crystal & symmetry & method & formation energy from the elements [eV/atom] \\
\hline
Ti2CBi & P63/mmc & r²SCAN & -0.61 \\
Mn3FeSe5 & I-4m2 & r²SCAN & -0.68 \\
monoclinic Mn₂NiF₆ & C2/c & r2SCAN+U & -2.68 \\
tetragonal Co₄Fe₂TiZr & P4/mmm & r²SCAN & -0.23 \\
GaNbMoO7 & R3m & r²SCAN & -2.33 \\
tetragonal Ru₂ThP₂ & I4/mmm & r²SCAN & -1.08 \\
Rb2AgScCl6 & Fm-3m & r2SCAN+rVV10 & -2.12 \\
orthorhombic MnGeF₈ & Imm2 & r²SCAN & -2.53 \\